ordered GeSe₀.₅S₀.₅ (Pmc2₁, No. 26)
functional: hybrid DFT (HSE06)
atomic volume: 23.0 Å³ per atom

NTeU (P4/nmm, No. 129)
functional: DFT (r2SCAN)
atomic volume: 23.6 Å³ per atom